Computed values

When ScReB2 (space group Pnma, no. 62) is calculated with r²SCAN, the V/N is 11.4 Å³/atom.
We ran r²SCAN on PbBO2F (space group P21) and found that its V/N is 14.5 Å³/atom.
When BaCa(BO3)F (space group P-62m, no. 189) is calculated with r²SCAN, the heat of formation is -3.32 eV per atom.
When TiO(C2O4) (space group Imm2, no. 44) is calculated with r²SCAN+rVV10, the magnetic moment is 0.00 μ_B/atom.
We ran r²SCAN+rVV10 on ordered In0.5Al0.5Sb (space group P-4m2, no. 115) and found that its heat of formation is -0.21 eV per atom.
We ran r²SCAN on LuRh3C (space group Pm-3m, no. 221) and found that its heat of formation is -0.58 eV per atom.
When RbMgBO3 (space group P213, no. 198) is calculated with HSE, the calculated Eg is 6.14 eV.
When Cs2Hf(BO3)2 (space group R-3m) is calculated with r²SCAN+rVV10, the magnetic moment is 0.00 μ_B/atom.
We ran r²SCAN on Sc2ON (space group I41/amd) and found that its crystal density is 4.46 g/cm3, its ΔE vs. competing phases is -3 meV per atom, its cohesive energy is 6.68 eV per atom and its DOS at the Fermi level is 0.26 per eV per atom.
We ran r²SCAN on LaB2C2 (space group P4/mbm, no. 127) and found that its heat of formation is -0.52 eV per atom.
When TlAuCl4 (space group C2/c, no. 15) is calculated with HSE, the calculated smallest direct gap is 2.41 eV.
We ran r²SCAN+rVV10 on InSBr (space group Pmmn, no. 59) and found that its crystal density is 4.80 g/cm3, its ΔE vs. competing phases is 2 meV per atom and its cohesive energy is 3.28 eV per atom.